According to PET-OMat-S (machine-learned potential), the (1 0 0) surface plane of BaSi (barium monosilicide) (Cmcm, No. 63) (12.3-Å-thick slab) has a surface formation energy of 0.62 J/m^2. At the DFT-PBEsol level, the (100) surface of RbMnTe2 (I-4m2) (6.5 Å film) shows a surface formation energy of 0.41 J/m^2. At the DFT-PBE level, the (11$\bar{2}$0) surface plane of SrIn$_2$SbP (P6$_3$mc, No. 186) (4.4-Å-thick slab) shows a surface formation energy of 0.41 J/m^2. According to DFT-r2SCAN, the (1 1 0) surface plane of sphalerite-type cadmium selenide (8.7-Å-thick slab) has a surface formation energy of 0.35 J/m^2. At the PET-OMAD-S (machine-learned potential) level, the (010) surface of TaW2Mo (Cmm2) (6.8 Å film) shows a surface formation energy of 3.19 J/m^2. At the DFT-PBEsol level, the (11$\bar{2}$0) surface plane of GaVGe$_2$ (P3m1, No. 156) (6.2-Å-thick slab) (remark: doubtful: the cell's symmetry or starting geometry may have kept it from a lower structure) shows a surface formation energy of 0.80 J/m^2. According to AM05, the (1 1 0) surface plane of ordered InTe$_{0.5}$Se$_{0.5}$ (P4/mmm, No. 123) (6.1-Å-thick slab) (remark: doubtful: it includes the strain energy of another functional's geometry) has a surface formation energy of 0.16 J/m^2. According to RPBE, the (0 1 0) surface plane of ordered Mg$_{0.5}$Zn$_{0.5}$O (C2/m, No. 12) (7.5-Å-thick slab) (remark: doubtful: it includes the strain energy of another functional's geometry) has a surface formation energy of 1.85 J/m^2. According to DFT-PBEsol, the (0 0 1) surface plane of Fe (iron) (Fm$\bar{3}$m, No. 225) (6.8-Å-thick slab) (remark: doubtful) has a surface formation energy of 3.71 J/m^2. As measured, Fe (phase not stated) has a mean surface energy of 2.1 J/m² (generally measured just below melting point). At the rev-vdW-DF2 level, the (0 0 1) surface plane of tetragonal magnesium hydride (9.0-Å-thick slab) (remark: doubtful: it includes the strain energy of another functional's geometry) shows a surface formation energy of 0.81 J/m^2. At the WC level, the (0 1 0) surface plane of La$_2$ScInO$_6$ (P2$_1$/c, No. 14) (8.8-Å-thick slab) (remark: doubtful: it includes the strain energy of another functional's geometry) shows a surface formation energy of 1.21 J/m^2. According to EAM (force field), the (110) surface of FeCo2Pt3 (P4/mmm) (5.6 Å film) has a surface formation energy of 2.59 J/m^2. According to DFT-PBEsol, the (1 0 0) surface plane of β-strontium disilicide (6.6-Å-thick slab) has a surface formation energy of 0.93 J/m^2. According to r2SCAN+D3(BJ), the (0 1 0) surface plane of Bi$_2$Sb$_2$Se$_3$Te$_3$ (Cm, No. 8) (8.4-Å-thick slab) (remark: doubtful: it includes the strain energy of another functional's geometry) has a surface formation energy of 0.36 J/m^2. At the DFT (LDA) level, the (001) surface of YN (Fm-3m) (9.6 Å film) shows a surface formation energy of 1.24 J/m^2. According to DFT-PBE, the (11$\bar{2}$0) surface plane of TiTa$_3$C$_3$ (R3m, No. 160) (6.1-Å-thick slab) (remark: doubtful: it includes the strain energy of another functional's geometry) has a surface formation energy of 3.57 J/m^2.